Computed values

Formula	Space group	System	Theory	Remark	ΔE_sub [eV]
BaCu2Al3	P6/mmm	Li substituting for Cu, 1 in 12	SevenNet-0 (machine-learned potential)	-	0.07
AlAs2In3P2	Amm2	Sn atom occupying an In lattice site (site 2 of 2), 1 in 12	PET-MAD-S 1.6 (machine-learned potential)	-	0.60
MgFe2O4 (magnesium iron oxide)	P2/m	Mn atom occupying a Fe lattice site, 1 in 8	WC	doubtful: it includes the strain energy of another functional's geometry	-0.34
In3GaAl2Sb6 (indium gallium aluminum antimonide)	P2	Ge atom occupying an In lattice site (site 1 of 2), 1 in 6	r²SCAN+D3(BJ)-ATM	doubtful	1.22
Cd7S6Se	R3m	As atom occupying a S lattice site (site 2 of 6), 1 in 18	r²SCAN+D3(BJ)+SOC	doubtful: it includes the strain energy of another functional's geometry	2.69
Ti4Ta3NbC8	P-1	Si substituting for C (site 4 of 4), 1 in 16	r2SCAN	-	3.72
intermetallic W2Rh9Ga	P4/mmm	Si atom occupying a Ga lattice site, 1 in 4	r2SCAN	-	-0.15
Ba2Cu4GeSb3	C222	Pb substituting for Sb (4-fold site), 1 in 9	PET-OMat-S (machine-learned potential)	-	0.67
MnGaGe (manganese gallium germanide)	P4/nmm	Sn atom occupying a Ga lattice site, 1 in 8	HSE06	-	0.56
intermetallic AgCu6	I4/mmm	Au atom occupying an Ag lattice site, 1 in 5	PBEsol	-	-0.30
zinc-blende BP	-	Cl atom occupying a P lattice site, 1 in 27	PBEsol	-	4.43
AlVO4	P2/c	Mg substituting for Al, 1 in 4	HSE06	-	2.95
TiPdTe4 (titanium palladium telluride)	P-3m1	Zr atom occupying a Ti lattice site, 1 in 4	HSE06	doubtful: it includes the strain energy of another functional's geometry	-0.71
MgSSe2Zn2	Imm2	As atom occupying a Se lattice site (next to 4 Zn), 1 in 10	LDA	doubtful: it includes the strain energy of another functional's geometry	2.30
MoS3Se5W3	Pm	Sb atom occupying a Mo lattice site, 1 in 4	r²SCAN+rVV10	-	5.01
AlGaNSb	Cc	C atom occupying a N lattice site, 1 in 8	r2SCAN	-	2.22